Computed values

crystal; case; functional; remark; result
amorphous HfO2 with 6.7 F per nm²; reaction F* + Hf(NEtMe)4 → NEtMe* + HfF(NEtMe)3 (Hf(NEtMe)4 = tetrakis(ethylmethylamido)hafnium), 1.19 nm² cell, gas at 10 Pa; transition-state theory on optB88-vdW//r2SCAN+rVV10; "r2SCAN+rVV10 missed its lab check on sticking probabilities; a higher saddle may lie on the way; crowded by its periodic images; one patch of a glass that a learned potential made; the slab has a lower form"; "Arrhenius activation energy of the reaction from the adsorbed state (250 °C) 0.63 eV; log10 of the rate constant of the reaction from the adsorbed state in s⁻¹ (250 °C) 5.1; log10 of the reverse rate constant in s⁻¹ (250 °C) 8.3; log10 of the forward rate per site in s⁻¹, ignoring the reverse reaction (250 °C) 4.0"
dried a-SiO2 with strained, exposed Si sites and 1.4 free OH/nm²; "reaction Mo(PhEt)2 → Mo(PhEt)* + PhEt (with further changes of bonds; Mo(PhEt)2 = bis(ethylbenzene)molybdenum), in-plane cell area 1.45 nm², pressure of the gas 10 Pa"; transition-state theory on optB88-vdW//r2SCAN+rVV10; "r2SCAN+rVV10 missed its lab check on sticking probabilities; a lower path may exist; a spin crossing wasn't calculated; one patch of a glass that a learned potential made; other bonds change too; the path was followed in a higher electronic state; the saddle may be that of another motion; the slab has a lower form"; "Arrhenius activation energy of the reaction from the adsorbed state (250 °C) 1.05 eV; log10 of the rate constant of the reaction from the adsorbed state in s⁻¹ (250 °C) 3.8; log10 of the reverse rate constant in s⁻¹ (250 °C) 3.7; log10 of the reaction probability per collision (250 °C) -3.7"
bare (100) face of TiN; "reaction [C5H7O2]* + Zr(NMe2)4 → NMe2* + [C5H7O2]Zr(NMe2)3* (Zr(NMe2)4 = tetrakis(dimethylamido)zirconium) at a full inhibitor layer of acetylacetone (enol) (bound by Hacac → C5H7O2* + ½ H2; 3.4 per nm²), less one molecule per cell,, in-plane cell area 1.78 nm², pressure of the gas 10 Pa"; transition-state theory on rev-vdW-DF2//r2SCAN+rVV10; "not checked against measurements; from a constrained structure, not a true saddle; the top may be a constrained point on the way into the layer; with estimated vibrations"; "Arrhenius activation energy of the reaction from the adsorbed state (250 °C) 1.66 eV; log10 of the rate constant of the reaction from the adsorbed state in s⁻¹ (250 °C) -8.5; log10 of the forward rate per site in s⁻¹, ignoring the reverse reaction (250 °C) -19.8"
clean (110) surface of tungsten; "reaction [C4H9S]* + W(CO)6 → [C4H9S]W(CO)5* + CO at a full inhibitor layer of butanethiol (bound by BuSH → C4H9S* + ½ H2; 6.1 per nm²), in-plane cell area 1.48 nm², pressure of the gas 10 Pa"; transition-state theory on r2SCAN+rVV10; "not checked against measurements; a higher saddle may lie on the way; from a constrained structure, not a true saddle; the true top may be higher; with estimated vibrations"; "Arrhenius activation energy of the reaction from the adsorbed state (250 °C) 2.70 eV; log10 of the prefactor of the reaction from the adsorbed state in s⁻¹ (250 °C) 8.7; log10 of the rate constant of the reaction from the adsorbed state in s⁻¹ (250 °C) -17.3; log10 of the reaction probability per collision (250 °C) -31.8"
clean (111) surface of copper; "reaction C4H7O2* + H2 → nPrCOOH + H* at a full inhibitor layer of butanoic acid (bound by nPrCOOH → C4H7O2* + ½ H2; 6.1 per nm²), in-plane cell area 1.48 nm², pressure of the gas 10 Pa"; transition-state theory on rev-vdW-DF2//r2SCAN+rVV10; r2SCAN+rVV10 missed its lab check on layers' densities and losses; "Arrhenius activation energy of the reaction from the adsorbed state (250 °C) 0.53 eV; log10 of the rate constant of the reaction from the adsorbed state in s⁻¹ (250 °C) 7.8; log10 of the reverse rate constant in s⁻¹ (250 °C) 7.2; log10 of the reaction probability per collision (250 °C) -8.3"
bare Ru(0001); "reaction Ru(acac)3 → C15H20O6Ru* + H* (by C-H scission; Ru(acac)3 = tris(acetylacetonato)ruthenium), 1.57 nm² cell, gas at 10 Pa"; transition-state theory on optB88-vdW//r2SCAN+rVV10; "r2SCAN+rVV10 missed its lab check on sticking probabilities; crowded by its periodic images; the adsorbed molecule has a nearly broken bond"; "Arrhenius activation energy of the reaction from the adsorbed state (250 °C) 1.08 eV; log10 of the rate constant of the reaction from the adsorbed state in s⁻¹ (250 °C) 2.0"
β-Si3N4(0001) with 6.0 OH and 6.0 NH per nm², carrying the product of O-H* + Mo(PhEt)2 → O-Mo(PhEt)(PhEt·H)*; reaction Mo(PhEt)(PhEt·H)* + H2 → MoH(PhEt)* + PhEt·H2, 1.50 nm² cell, gas at 10 Pa; transition-state theory on rev-vdW-DF2//r2SCAN+rVV10; "not checked against measurements; a higher saddle may lie on the way; a lower path may exist; the reference surface relaxed to a lower form; the slab has a lower form; the surface rearranged as it relaxed; with estimated vibrations"; "Arrhenius activation energy of the reaction from the adsorbed state (250 °C) 1.06 eV; log10 of the rate constant of the reaction from the adsorbed state in s⁻¹ (250 °C) 0.8; log10 of the reverse rate constant in s⁻¹ (250 °C) 11.1; log10 of the reaction probability per collision (250 °C) -12.1"